First-principles data

gaseous GeCl2(OH)2⁻, doublet, anion of: dichlorodihydroxygermane by ωB97X-D3(BJ) → highest Hirshfeld spin population on one Cl atom 0.18, Hirshfeld spin population on each hydroxo ligand 0.07